{"formula": "monoclinic zirconia", "sg": "P2₁/c", "case": "C_O-N_O complex, charge state +1, 3-fold coordinated O site, C1 symmetry", "xc": "DFT (r2SCAN)", "bond length C-N (at the defect) [Å]": 1.276, "net spin moment [μB]": 0}